Computed values

Crystal  Space group  observed  Functional  Remark  Theoretical energy gap [eV]
ordered In1.75Ga0.25O3  C2/c  -  HSE06 hybrid DFT  -  2.66
Ca2ZnSi2O7  P-421m  -  HSE06 hybrid DFT  -  5.92
Y4Ga2O9  C2/m  -  HSE06 hybrid DFT  -  4.74
SiBAsO6  C2  -  r2SCAN+rVV10  -  5.04
Dy4O5S  P-3m1  -  r2SCAN meta-GGA  4f levels left out  3.44
Pb2Bi23MnThTeSe18S3  P1  -  r2SCAN+rVV10  -  0.00
La3AlO6  Cmc21  -  HSE06 hybrid DFT  -  5.84
NaTh2N3  P63/mmc  -  HSE06 hybrid DFT  -  2.53
Gd3Mg2Si3O11N  F222  -  HSE06 hybrid DFT  -  2.26
LiZnGeVN4  I-4  -  r2SCAN+rVV10  -  1.70
Cs2Te  Pnma  band gap = 3.3 eV  HSE06 hybrid DFT  -  2.65
Ce2ZrO6  C2/c  -  HSE06 hybrid DFT  -  3.59
LaNiN3  C2/m  -  HSE06 hybrid DFT  -  1.10
KOH  P21/c  -  HSE06 hybrid DFT  -  5.60
CoHf(BO3)2  R-3  -  HSE06 hybrid DFT  -  4.99
MnNb3O4  Pm-3n  -  r2SCAN meta-GGA  -  0.00